Calculated properties

Crystal & Space group & Functional & Remark & Result & expt. \\
\hline
NbTaMgO$_6$ & #113 & PBE & - & theoretical E$_g$ 2.4 eV & - \\
TiZrHf$_2$N$_4$ & #160 & PBEsol & - & N(E) within ~0.2 eV of E$_F$ 0.314 states/eV per atom & - \\
SnInLa$_4$Ge$_4$ & #83 & PBE & doubtful & N(E) within ~0.2 eV of E$_F$ 0.475 states/eV per atom & - \\
alpha-gallium oxide & - & PBEsol & - & theoretical E$_g$ 2.7 eV & band gap = 5.1 eV (α, corundum) \\